First-principles data

formula & space group & system & functional & remark & result \\
\hline
m-hafnium oxide & - & W–Si defect pair (WHf–SiHf), most favourable atomic arrangement for each defect charge & r2SCAN meta-GGA & the supercell may bias an open shell's anisotropy; not checked against measurements & strain derivative of the formation energy in charge state 0 under tensile biaxial strain in the (001) plane 102 meV/%; dE_f/dε (uniaxial stress ∥ [100], tensile ε > 0, q = 0) -15 meV/% \\
a free-standing (100) film of 6 cation layers cut from polar orthorhombic (Pca21) HfO2 & - & polar axis c, 1×2 cell, bare, doped with 1 La for Hf and 1 F for O per 51 Å² cell, dopants in the outermost cation layer & r²SCAN+rVV10 & not checked against measurements; the doped film is only metastable & mean CN_eff(La) 3.8; average La–ligand distance in the first coordination shell 2.305 angstrom; average Bader charge on the lanthanum atoms 2.20 e; average number of cations coordinated to F 2; average F–ligand distance in the first coordination shell 2.290 angstrom; average Bader charge on the fluorine atoms -0.79 e \\
(Sc, Mo):Hf₀.₅Zr₀.₅O₂, antipolar orthorhombic Pbca, Sc/(all cations) = 12.5%, Mo/(all cations) = 6.25% & - & 0 GPa, Hf₁₃Zr₁₃Sc₄Mo₂O₆₄ quasirandom supercell, single configuration & HSE06 on r²SCAN+rVV10 geometries & not checked against measurements & calculated E_gap (counting any defect levels) 3.02 eV \\
wurtzite AlN & P63mc & Hf on Al's site next to interstitial N, in its lowest form at each charge & HSE06 hybrid DFT & not checked against measurements & P_min (q = +1, E_F at VBM), lowest principal value of the elastic dipole tensor P_ij (P > 0 for expansion) 19.6 eV; elastic dipole tensor, middle principal component, q = +1, E_F at VBM, positive if the defect expands the lattice 20.9 eV; P_max(q = +1, E_F = E_VBM), largest eigenvalue of the elastic dipole tensor (positive = expansion) 29.2 eV \\
oxygen on the nitrogen site near the Al₂O₃/GaN(0001) interface & - & GaN side of interface 2, the N-face (000-1) of GaN facing Al₂O₃, 3.5 Å in, 4 Ga neighbours & HISS & one site in one model; shallow levels aren't counted & stable charge from the valence band maximum to the conduction band minimum of GaN 1 e \\
amorphous Al₂O₃ surface at a coverage of 7.2 F atoms per nm² & - & surface Al atom (bonded to F and 3 O, and to O of the adsorbate; 1.5 Å below the adsorbate-free surface's top heavy atom) beside intact adsorbed AlMe2(OiPr), 0.90 nm⁻² coverage & HSE06 ΔSCF on r²SCAN+rVV10 geometries & its lab check passed, but had no case like this; one small patch, and a learned potential made the glass; the surface is metastable, as it has a lower form; its calibration, in a metal, may not carry over; a bond of the surface opens & Al 2p3/2 BE (vs. E_vac of the adsorbate-free surface, one-point calibration to experiment) 81.59 eV \\
amorphous In-Ga-Zn oxide (In:Ga:Zn = 10:1:1) & - & O atom (bonded to 3 In and 1 Zn; 3.33 Å from the defect) at an O vacancy holding two H (charge +2; as one H on metal and a hydroxyl; the missing O was bonded to 3 In and 1 Ga; nearest metals Ga at 1.8 Å, In at 2.2 Å, In at 2.5 Å, In at 2.8 Å and In at 3.6 Å) & HSE06 on r²SCAN geometries & such values missed their lab check; a learned potential made the glass; includes a lasting rearrangement of the glass & ¹⁷O quadrupolar coupling constant C_Q 1.93 MHz \\
amorphous indium gallium zinc oxide with an atomic ratio of In:Ga:Zn = 4:1:1 & - & Zn atom (bonded to 4 O; 3.76 Å from the defect) at an O vacancy holding one H (charge +1; as H on metal; the missing O was bonded to 3 In; nearest metals In at 2.1 Å, In at 2.2 Å, In at 2.2 Å, In at 3.0 Å and In at 3.5 Å) & LAK on r²SCAN geometries & such values missed their lab check; a learned potential made the glass & nuclear quadrupole coupling constant C_Q of ⁶⁷Zn 23.0 MHz \\